Computed values

formula; space group; system; method; remark; electron affinity (EA) [eV]
Cd2Zn3Se5(11-20) slab; R3m; slab thickness = 6.1 Å; r2SCAN+D3(BJ)-ATM; -; 3.8
TaO2I; Cmcm; two-dimensional (2D) nanosheet, 1L; SCAN; -; 4.8
TiVO4(010) slab; P21/m; slab thickness = 11.0 Å; DFT-HSE06; -; 4.5
HfSnSe4; P21/m; two-dimensional (2D) nanosheet, 1L; rev-vdW-DF2; -; 5.4
Cd5SeTe4(100) slab; I-4m2; slab thickness = 4.5 Å; DFT-PBEsol; -; 3.7
InAl3P2Sb2(11-20) slab; R3m; slab thickness = 8.4 Å; DFT-r2SCAN; -; 4.0
LaBiO4(001) slab; C2/c; slab thickness = 4.1 Å; DFT-HSE06; -; 4.2
Ca3N2; P-3m1; (10-11) surface, 8.9 Å film; DFT-PBEsol; -; 1.6
K2HgTe2(010) slab; C2/m; slab thickness = 10.6 Å; HISS; -; 2.6
K2AgCoH6(11-20) slab; P-3m1; slab thickness = 11.2 Å; HISS; -; 1.5
Cu2Ge3O8(100) slab; C2/m; slab thickness = 14.4 Å; DFT-r2SCAN; not the ground state; 6.0
LiCl; -; (110) thin film, thickness of about 12 Å, with substitution of the outermost Li by Cu; DFT-r2SCAN; -; 3.6
RbPS3(110) slab; Immm; slab thickness = 21.4 Å; r2SCAN+D3(BJ); -; 3.2
Rb2LiRhH6(11-20) slab; P-3m1; slab thickness = 11.8 Å; DFT (LDA); -; 1.9
LaPtAs(110) slab; I41md; slab thickness = 5.9 Å; r2SCAN+SOC; -; 3.3
CrSeBr; Pmmn; sheet, 1 layer; DFT-HSE06; -; 5.5
CsCdAs; -; (100) thin film, film thickness ~9 Å, plane indexed on the ordered lattice, Bi replacing the outermost As atoms; SCAN+rVV10; -; 2.6
YbF3; Pnma; (010) surface, 10.1 Å film; DFT-PBEsol; 4f levels left out; 2.3
Ga4Se3S; C2/m; sheet, 2 layers; HSE06+D3(BJ); -; 3.6
In2ZrTe3(010) slab; C2/m; slab thickness = 6.4 Å; DFT-HSE06; -; 4.2
Cd5S2Se3(11-20) slab; R3m; slab thickness = 4.2 Å; rev-vdW-DF2; -; 4.0
La2NiPtO6(010) slab; P21/c; slab thickness = 5.7 Å; DFT-HSE06; -; 4.7
CaYCuTe3(010) slab; P21/m; slab thickness = 6.3 Å; DFT-PBEsol; -; 3.9
CsAlCl4(100) slab; Pnma; slab thickness = 11.6 Å; DFT (LDA); -; 2.3